{"compound": "ordered In₀.₅Ga₀.₅S", "system": "2D sheet, ε_biax = -3% in plane", "method": "HSE06@PBE", "remark": "doubtful", "electron affinity (EA) [eV]": 3.94}
{"compound": "ordered MoSe₀.₅S₁.₅", "system": "2D sheet, ε_biax = -1.6% in plane", "method": "HSE03", "remark": "doubtful", "electron affinity (EA) [eV]": 3.57}
{"compound": "SSeSn", "system": "2D sheet", "method": "revPBE", "remark": "doubtful", "electron affinity (EA) [eV]": 5.72}
{"compound": "Bi₂STe₂", "system": "2D sheet, uniaxial strain ε_xx = +3.6%, x ∥ shortest lattice vector", "method": "RPBE+D3", "electron affinity (EA) [eV]": 4.63}
{"compound": "NbReS₄", "system": "2D sheet, ε_biax = +2.4% in plane", "method": "r2SCAN", "electron affinity (EA) [eV]": 4.97}
{"compound": "CuNiO₄", "system": "2D sheet, ε_biax = +3% in plane", "method": "PBE+U", "electron affinity (EA) [eV]": 7.79}
{"compound": "GeSb₂Te₄", "system": "2D sheet, uniaxial strain ε_xx = +1%, x ∥ shortest lattice vector", "method": "rSCAN", "remark": "doubtful", "electron affinity (EA) [eV]": 4.31}
{"compound": "HfSe₆SnZr", "system": "2D sheet, ε_biax = +3% in plane", "method": "LDA", "electron affinity (EA) [eV]": 5.67}
{"compound": "W2MoS6", "system": "sheet, +1.6% uniaxial strain in its plane, at right angles to a shortest lattice vector", "method": "PBE", "electron affinity (EA) [eV]": 4.03}
{"compound": "IInTe", "system": "2D sheet, uniaxial strain ε_xx = +1.5%, x ∥ shortest lattice vector", "method": "PBE", "electron affinity (EA) [eV]": 4.29}
{"compound": "In₃SbSe₆", "system": "2D sheet, at the lattice parameters of Bi₃SbSe₆", "method": "HSE03", "remark": "doubtful", "electron affinity (EA) [eV]": 5.09}
{"compound": "BrClO₂Sb₂", "system": "2D sheet, uniaxial ΔL/L_0 = +1.2% along the in-plane direction orthogonal to a shortest lattice vector", "method": "PBEsol", "electron affinity (EA) [eV]": 4.94}